DFT results

We ran MS0 on the (100) surface of AgCu2PSe4 (space group I-42m) (14.3 Å film) and found that its IP is 5.4 eV.
When GaAl4P2As3 (space group Imm2) is calculated with HSE06, the lattice parameter a is 3.952 Å, the lattice parameter b is 3.952 Å, the lattice parameter c is 27.93 Å, the density is 3.536 g/cm^3, the average nearest-neighbor distance ⟨dNN⟩ is 2.408 Å and the minimum interatomic distance is 2.384 Å.
We ran r2SCAN on Ni3Co2Pt (space group Pm) and found that its DOS within ~0.4 eV of EF is 0.972 states/eV per atom, its spin polarization ratio near the Fermi energy is -69.85 %, its largest local magnetic moment (spin contribution) is 2.050 μ_B and its ΔH_mix relative to NiPt (P2/m) and NiCo (P2/m) is 10.84 meV atom⁻¹.
When Ga_Si in strontium orthosilicate (space group Fddd) (1 in 6) is calculated with PBEsol, the total spin moment ms of the cell is 0.969 μ_B and the largest local magnetic moment (spin contribution) is 0.099 μ_B.
We ran BEEF-vdW on ScPd2Ga (space group P63/mmc) and found that its DOS within ~0.2 eV of EF is 0.636 states/eV per atom.
When the (11-20) PtPd surface (space group P-6m2) (12.2 Å film) is calculated with r2SCAN, the work function Φ is 5.1 eV.
We ran r2SCAN on Ag2InSe2S (space group Cc) and found that its DOS within ~0.4 eV of EF is 0.522 states/eV per atom.
When the (110) surface of Fe2Al (space group I41/amd) (6.3 Å film) is calculated with r2SCAN+rVV10, the net magnetization is 1.7 Bohr magnetons per atom.
When La3O8 (space group P-31m) is calculated with r2SCAN, the volume per atom is 17 Å³ per atom.
When Ba4Sn2Bi5 (space group P2/m) is calculated with HISS, the theoretical energy gap is 0.0 eV.
We ran HSE06 on the (010) BaSrCdAs2 surface (space group Cmc21) (8.7 Å film) and found that its E_vac − E_CBM is 1.7 eV.
We ran r2SCAN+D3(BJ) on the (11-20) Y3PSe2 surface (space group P-3m1) (8.0 Å film) and found that its DOS within ~0.2 eV of EF is 0.539 states/eV per atom.
When the (110) MoRh surface (space group P4/mmm) (9.6 Å film) is calculated with HSE06 (remark: doubtful: it includes the strain energy of another functional's geometry), the γ_surf is 3.2 J/m2.
We ran SCAN+rVV10 on the (001) Sc2N surface (space group I41/amd) (7.1 Å film) and found that its DOS within ~0.2 eV of EF is 1.191 states/eV per atom.
When a sheet of CoCrS2Br2 (space group P21/m) (2 layers) is calculated with rev-vdW-DF2, the E_vac − E_CBM is 5.8 eV.
When BaIr (space group P63/mmc) is calculated with r2SCAN+SOC, the DOS within ~0.4 eV of EF is 1.133 states/eV per atom.
When the (010) scandium vanadate surface (space group P2/c) (10.4 Å film) is calculated with r2SCAN, the E_vac − E_CBM is 5.3 eV.
When La2Ir2ZnPd (space group C2/m) is calculated with vdW-DF, the theoretical energy gap is 0.0 eV.
When Bi2TaNbO8 (space group P2) is calculated with r2SCAN, the average distance from Bi to its 6 nearest neighbors is 2.379 Å.
When V_Br^{0} (6-fold site) in Rb2GeClBr3 (space group Immm) (35-atom cell) is calculated with HSE06, the total spin moment ms of the cell is 1 μ_B and the largest local magnetic moment (spin contribution) is 0.145 μ_B.
We ran HSE06 on the (100) InAl4As3Sb2 surface (space group Imm2) (8.4 Å film) and found that its average nearest-neighbor distance ⟨dNN⟩ is 2.528 Å, its film thickness (nucleus to nucleus) is 7.198 Å and its minimum interatomic distance is 2.427 Å.
When Si_B in Al2BAs3 (space group I-4m2) (1 in 5) is calculated with r2SCAN, the substitutional energy is -0.3 eV.
We ran PBEsol on Sc9NbGe6 (space group P1) (middle pair) (remark: doubtful: the average over energy may be far from the value at the Fermi level itself, and can even change the other way) and found that its DOS within ~0.4 eV of EF is 0.683 states/eV per atom.
We ran r2SCAN on the (100) WMnNi2 surface (space group I4/mmm) (5.3 Å film) and found that its DOS within ~0.2 eV of EF is 0.686 states/eV per atom, its spin polarization ratio near the Fermi energy is -23.39 % and its largest local magnetic moment (spin contribution) is 3.998 μ_B.
We ran PBEsol on InBiSe2 (space group Cm) and found that its shear modulus (VRH average) is 15.31 GPa, its Young's modulus (Voigt–Reuss–Hill average) is 40.12 GPa, its Poisson's ratio (Voigt–Reuss–Hill average) is 0.311, its longitudinal wave speed cL in a polycrystal is 2.805 km/s, its transverse elastic wave velocity in the polycrystal is 1.470 km/s and its Debye temperature from elastic wave velocities is 160.8 K.
When the (001) titanium monotelluride surface (space group Pnma) (10.0 Å film) is calculated with HSE06, the DOS within ~0.2 eV of EF is 0.264 states/eV per atom.
When As_Se (site 1 of 3) in ZrSn4S7Se3 (space group P3m1) (1 in 9) is calculated with MS0 (remark: doubtful: the moment doesn't fit the electron count, so bands are partly filled on this k-mesh), the total spin moment ms of the cell is 0.756 μ_B and the largest local magnetic moment (spin contribution) is 0.151 μ_B.
When a two-dimensional crystal of arsenic(III) oxide (space group C2) (3 layers) is calculated with r2SCAN+D3(BJ), the hole effective mass mh* harmonically averaged over directions is 1.080 m₀.
When Br_Te in AgAlSTe (space group I212121) (1 in 8) is calculated with HSE06, the theoretical widest band gap in the vicinity of the Fermi level is 1.474 eV and the theoretical ε(lowest unoccupied) − ε(highest occupied) is 0.000 eV.
We ran r2SCAN on a neutral Co-on-Mn antisite in MnCoP6 (space group C2/m) (32-atom cell, from the pure elements) and found that its E_f is -0.8 eV.
When In_Ag in MgLaAg2 (space group P63/mmc) (1 in 16) is calculated with r2SCAN, the lattice parameter a is 4.878 Å, the lattice parameter c is 9.402 Å, the mean distance between the dopant and its 11 nearest neighbours is 3.170 Å and the change in average atomic volume is 0.791 %.
When V_P^{0} (site 1 of 2) in Rb2P3 (space group Fmmm) (30-atom cell, P-rich) is calculated with PBEsol, the E_f is 1.2 eV.